DFT (r2SCAN) predicts that Sc2RuGa3 in P63/mmc has a zz component of the Sc electric-field-gradient tensor in its principal axis system of 2.24 ×10²¹ V/m², a Sc NQCC (absolute value) of 11.9 MHz, a position of the highest-frequency peak in the scandium NQR spectrum of 2.55 MHz and a zz component of the Ru electric-field-gradient tensor in its principal axis system of 0.40 ×10²¹ V/m².

DFT (r2SCAN) gives the 197Au Mössbauer spectrum of intermetallic La2Au2Zn3 in No. 12 an electric quadrupole splitting at the gold nucleus of -1.87 mm/s, a zz component of the Au electric-field-gradient tensor in its principal axis system of -16.3 ×10²¹ V/m² and an EFG asymmetry (Au) of 0.72.

HSE06 with spin–orbit coupling predicts that MgOs3B4 (magnesium osmium boride) in No. 63 has an intrinsic Seebeck coefficient along the c axis at 600 K of -2 μV/K and an intrinsic Seebeck coefficient along the c axis at 900 K of -3 μV/K.

DFT (r2SCAN) predicts that the 197Au Mössbauer spectrum of SrMnAuP (strontium manganese gold phosphide) in No. 129 has an electric quadrupole splitting at the gold nucleus of 4.37 mm/s, a zz component of the Au electric-field-gradient tensor in its principal axis system of 41.2 ×10²¹ V/m² and an EFG asymmetry (Au) of 0.00.

r2SCAN with HSE06 band edges gives Sb on Ge's site in Al4GeO8 in C2/m (in the growth that favours it most) a formation energy (EF = Eg/2) of 0.57 eV.

DFT (r2SCAN) predicts that intermetallic Ca8AgZn2 in No. 12 has a ρ × λ (worst axis) of 44.0 ×10⁻¹⁶ Ω m².

r2SCAN+U predicts that BaYCr2O8 in C2 has a heat of formation of -2.56 eV atom⁻¹.

r2SCAN+rVV10 with HSE06 band edges predicts that a Cmcm thallium iodide (010)/F-43m zinc sulfide (110) stack (remark: this method missed its lab check) has a conduction band lineup (TlI measured from ZnS) of -0.74 eV.

DFT (r2SCAN) gives CaHf4(PO4)6 in R-3 (at 300 K) a frequency ω at which the normalized cumulative κL of 100 nm grains reaches 90% of 177 cm^-1.

r2SCAN with HSE06 band edges gives Cl on O's site in WO3 in P21/c (site 4e at 0.25 0.18 0.49) (remark: further charges may be stable) a trap level Et − Ev (+1/0) of 3.07 eV.

r2SCAN+U gives La2Fe2O7 (lanthanum iron oxide) in No. 227 a shear modulus G of 43.3 GPa, an E of 120 GPa and an AU of 0.50.

DFT (r2SCAN) predicts that Rb2PtAuO4 (rubidium platinum gold oxide) in No. 38 has a zz component of the Au electric-field-gradient tensor in its principal axis system of -18.8 ×10²¹ V/m², an EFG asymmetry (Au) of 0.89, an Au NQCC (absolute value) of 249 MHz and a position of the highest-frequency peak in the gold NQR spectrum of 140 MHz.

HSE06 with spin–orbit coupling gives Cu2ZrTeSeS in No. 12 an intrinsic σ/τ at 300 K of 3e-06 ×10¹⁸ per Ω m s.

DFT (r2SCAN) gives Ba3NpZr2O9 (barium neptunium zirconium oxide) in No. 164 a calculated band gap in the presence of spin-orbit coupling of 1.62 eV.

r2SCAN+rVV10 shifted to the HSE06 gap gives CuC5N2H5I in No. 2 an optical absorption coefficient for vertical transitions at a wavelength of 589 nm of 11 per μm.

DFT (r2SCAN) predicts that intermetallic YMg2Cu9 in No. 194 has a first (lowest) plasmon energy of 9.82 eV.